Computed values

## bare, unpassivated (0001) surface of the α polymorph of Al$_2$O$_3$, B atom (in BCl2; bonded to 2 Cl, and to O of the surface) of the adsorbed product of the step BCl3 → BCl2* + Cl*, coverage 0.73 per nm²
r2SCAN ΔSCF on r2SCAN+rVV10 geometries results
remark: not checked against measurements; the product may have lower forms
initial-state contribution to the B 1s core-level shift relative to B bonded to 3 Cl in gas-phase BCl$_3$: 0.68 eV

## monoclinic gallium oxide, complex formed by a Ca substitutional on Ga and an O vacancy (Ca$_{Ga}$–V$_{O}$), charge +2, spin 1/2, on the Ga site with 4 O at a mean 1.84 Å and the O site with 3 Ga at a mean 1.91 Å, about C1 symmetry, nucleus: Ga with 4 O at 1.83 to 1.86 Å, 3.36 Å from the atom with the most spin
HSE06 results
e²qQ/h for ⁶⁹Ga: 16.0 MHz
electric field gradient asymmetry parameter: 0.73
spin density integrated over the atom's Voronoi cell: -0.002 electrons
s-orbital spin population in the atom's PAW sphere: -0.001 electrons
atomic p spin population ρ$_p$ (PAW sphere): -0.001 electrons
N$_d$↑ − N$_d$↓ in the atom's PAW sphere: 0.001 electrons